{"compound": "low-density a-InGaZnO4 model with ρ = 4.75 g·cm⁻³", "system": "O atom (bonded to 2 Ga and 1 Zn; 2.87 Å from the defect) at interstitial H (charge -1; as a hydroxyl; nearest metals Zn at 2.4 Å, In at 2.7 Å, Ga at 3.0 Å, Zn at 3.4 Å and Zn at 4.0 Å)", "method": "LAK on r2SCAN geometries", "remark": "such values missed their lab check; a learned potential made the glass; metals trap two of the electrons, and in HSE06 such forms are almost never as stable as charge +1; includes a lasting rearrangement of the glass", "¹⁷O QCC (C_Q) [MHz]": 4.90}